Simulation summary

Calculations on Y2Pt3CuGa4 (space group P-4m2) with r²SCAN yield a reflectance (λ = 450 nm) of 44 %, a reflectance (λ = 550 nm) of 55 %, a reflectance (λ = 633 nm) of 65 % and a reflectance (λ = 650 nm) of 66 %. Calculations on C5H7Cl2N5O (space group Pnma) with r²SCAN+rVV10 yield an average volume of carbon atoms by Bader partitioning of 6.4 Å³, an average volume of hydrogen atoms by Bader partitioning of 2.9 Å³, an average volume of oxygen atoms by Bader partitioning of 18.2 Å³, an average volume of nitrogen atoms by Bader partitioning of 14.5 Å³ and an average volume of chlorine atoms by Bader partitioning of 33.5 Å³.